At the DFT-r2SCAN level, the recoil ejection of SiH2 from the surface of (100)-oriented Si (2×1 reconstruction, starting termination of one H per dimer atom, subsequent HCl uptake of 0.8 nm⁻²) (kick along the outward normal to the group SiH2 as a whole, which has 2 Si-Si bonds to the surface and whose Si lies 1.78 Å below the highest atom, 1.18 nm² cell at 0 K) (remark: this method missed its lab check on differences between elements' cohesive energies) shows an unrelaxed removal energy of neutral SiH2 (all atoms fixed) of 5.10 eV.